DFT results

| Compound | Case | Method | Remark | E_kin,⊥(HfF4) at t = 467.03 fs [eV] | E_kin,⊥(HfF4) at t = 578.03 fs [eV] | E_kin,⊥(HfF4) at t = 695.02 fs [eV] |
|---|---|---|---|---|---|---|
| rearranged form of fluorinated monoclinic HfO2(-111), with F, then modified (O replaced by 2 F: 4.6 per nm²) | recoil ejection of HfF4 from the surface, collective kick of the HfF4 unit (shared ligands in) along the surface normal, outward, 2 Hf–F and 2 F–Hf bonds to the surface, Hf at −1.26 Å relative to the highest atom, 1.31 nm² cell, 0 K, one 4.253 eV trajectory | r²SCAN molecular dynamics | may be off, as the trajectory didn't conserve energy well | 0.28 | 0.25 | 0.22 |